intermetallic Ba4Pd [Pm-3m], lattice parameters set to Ba4Ni values
functional: HSE06 hybrid DFT
calculated band-gap energy: 0.00 eV

Ga2AlN2Sb [Imm2], lattice parameters set to Ga2AlN2As values
functional: r2SCAN meta-GGA
calculated band-gap energy: 0.00 eV

KH3Cu2S2O10 [C2/m]
functional: r2SCAN meta-GGA
ΔEf: -1.38 eV per atom

C12H14Cl2P2O8 [P-1]
functional: HSE06+D3(BJ)
remark: doubtful: it includes the strain energy of another functional's geometry
ΔEf: -0.03 eV per atom

intermetallic Co2Ag2CuRh [C2/m]
functional: DFT (PBEsol)
Rh-site bond length averaged over the 12 nearest neighbours: 2.710 Å

Ti2Ru2CoCuAl2 [I-4]
functional: HSE06 hybrid DFT
remark: doubtful: it includes the strain energy of another functional's geometry
total energy minus that of the P-4m2 configuration in which 100% of pairs are unlike: -8.559 meV atom⁻¹

intermetallic WFe2Ni [P4/mmm]
functional: DFT-LDA
remark: doubtful
lowest optical-branch frequency at the BZ center (negative for an imaginary mode): 150.2 cm-1

ordered Si0.125Ge0.875 [P-4m2], at 6 gigapascals
functional: HSE06 hybrid DFT
calculated band-gap energy: 0.82 eV